First-principles data

With PBE, we obtain for Na3Mn2GeP (P4mm, tetragonal) a theoretical density of 3.44 g/cm3, a signed distance to the hull of all other phases (positive above) of 173 meV/atom, a cohesive energy per atom of 2.70 eV atom⁻¹ and a density of states at the Fermi energy of 0.10 per eV per atom. With r2SCAN+rVV10, we obtain for CsSnBSe3 (Pm, monoclinic) a theoretical density of 4.02 g/cm3 and a cohesive energy per atom of 3.73 eV atom⁻¹. With r²SCAN, we obtain for Tl3TcO5 (P63mc) a theoretical density of 7.14 g/cm3, a signed distance to the hull of all other phases (positive above) of 54 meV/atom and a cohesive energy per atom of 4.11 eV atom⁻¹. With r²SCAN, we obtain for Sr2LaTi2O7 (I4mm, tetragonal) a theoretical density of 5.55 g/cm3, a signed distance to the hull of all other phases (positive above) of -1 meV/atom, a cohesive energy per atom of 6.50 eV atom⁻¹ and a density of states at the Fermi energy of 0.16 per eV per atom. Calculations on Ta3NbC4 (Pm-3m, cubic) with r²SCAN yield a theoretical density of 12.74 g/cm3, a cohesive energy per atom of 8.27 eV atom⁻¹ and a density of states at the Fermi energy of 0.32 per eV per atom. Calculations on Rb2TeSe4 (C2/m, monoclinic) with r2SCAN+rVV10 yield a theoretical density of 4.58 g/cm3, a signed distance to the hull of all other phases (positive above) of -29 meV/atom and a cohesive energy per atom of 2.89 eV atom⁻¹. With r²SCAN, we obtain for NaTl2Bi (P42/mmc) a theoretical density of 8.87 g/cm3, a signed distance to the hull of all other phases (positive above) of 9 meV/atom, a cohesive energy per atom of 2.08 eV atom⁻¹ and a density of states at the Fermi energy of 0.19 per eV per atom. With r²SCAN, we obtain for Ca2CN (C2/m) a theoretical density of 2.49 g/cm3, a signed distance to the hull of all other phases (positive above) of 39 meV/atom and a cohesive energy per atom of 4.82 eV atom⁻¹. Calculations on Rb2Pd3S4 (Fddd) with r2SCAN+rVV10 yield a theoretical density of 4.75 g/cm3, a signed distance to the hull of all other phases (positive above) of -48 meV/atom and a cohesive energy per atom of 3.89 eV atom⁻¹. With r²SCAN, we obtain for Gd2Mg3Al (R-3m, rhombohedral) a theoretical density of 4.66 g/cm3, a cohesive energy per atom of 3.00 eV atom⁻¹ and a density of states at the Fermi energy of 0.61 per eV per atom. Calculations on ZrI2 (R-3, rhombohedral) with r2SCAN+rVV10 yield a theoretical density of 5.60 g/cm3, a signed distance to the hull of all other phases (positive above) of 69 meV/atom and a cohesive energy per atom of 3.94 eV atom⁻¹. With r2SCAN+rVV10, we obtain for PbHf(PO4)2 (C2/m, monoclinic) a theoretical density of 5.77 g/cm3, a signed distance to the hull of all other phases (positive above) of 19 meV/atom and a cohesive energy per atom of 6.01 eV atom⁻¹. Calculations on CdMn3S4 (Pmn21) with r2SCAN+rVV10 yield a theoretical density of 3.81 g/cm3, a signed distance to the hull of all other phases (positive above) of 11 meV/atom and a cohesive energy per atom of 4.02 eV atom⁻¹. With r²SCAN, we obtain for Ir2TiGa (I4/mmm, tetragonal) a theoretical density of 14.46 g/cm3, a signed distance to the hull of all other phases (positive above) of 95 meV/atom, a cohesive energy per atom of 6.22 eV atom⁻¹ and a density of states at the Fermi energy of 0.48 per eV per atom. Calculations on Pa2VO6 (C2/c, monoclinic) with r²SCAN yield a theoretical density of 9.05 g/cm3, a signed distance to the hull of all other phases (positive above) of -30 meV/atom and a cohesive energy per atom of 7.37 eV atom⁻¹. With rev-vdW-DF2, we obtain for TlSbTe2 (R-3m, rhombohedral) a theoretical density of 7.14 g/cm3 and a signed distance to the hull of all other phases (positive above) of -29 meV/atom. Experiment gives it a density of 7.26 g/cm³. Calculations on LiSbS2 (Pnma, orthorhombic) with PBE yield a theoretical density of 3.51 g/cm3, a signed distance to the hull of all other phases (positive above) of -18 meV/atom and a cohesive energy per atom of 3.30 eV atom⁻¹. Calculations on HfNiSi (Pnma, orthorhombic) with PBE yield a theoretical density of 9.98 g/cm3, a signed distance to the hull of all other phases (positive above) of -47 meV/atom, a cohesive energy per atom of 6.13 eV atom⁻¹ and a density of states at the Fermi energy of 0.15 per eV per atom. Calculations on Zn2PN3 (Cmc21) with PBE yield a theoretical density of 5.25 g/cm3, a signed distance to the hull of all other phases (positive above) of -235 meV/atom and a cohesive energy per atom of 3.94 eV atom⁻¹. With r2SCAN+rVV10, we obtain for Zn7(ClO4)(NO3)13 (P3, trigonal) a theoretical density of 3.21 g/cm3, a signed distance to the hull of all other phases (positive above) of 39 meV/atom and a cohesive energy per atom of 3.68 eV atom⁻¹. With r²SCAN, we obtain for HfAu2 (I4/mmm) (no spin) a theoretical density of 17.27 g/cm3, a cohesive energy per atom of 5.00 eV atom⁻¹ and a density of states at the Fermi energy of 0.53 per eV per atom. Calculations on CdCo2F6 (Immm, orthorhombic) with r2SCAN+rVV10 yield a theoretical density of 5.77 g/cm3, a signed distance to the hull of all other phases (positive above) of 42 meV/atom and a cohesive energy per atom of 4.16 eV atom⁻¹. Calculations on Eu3Pd4Si4 (Immm, orthorhombic) with r²SCAN yield a theoretical density of 7.53 g/cm3, a signed distance to the hull of all other phases (positive above) of 0 meV/atom, a cohesive energy per atom of 4.63 eV atom⁻¹ and a density of states at the Fermi energy of 0.73 per eV per atom. Calculations on ZnHfN2 (P3m1, trigonal) with r²SCAN yield a theoretical density of 9.37 g/cm3, a signed distance to the hull of all other phases (positive above) of -69 meV/atom and a cohesive energy per atom of 5.53 eV atom⁻¹.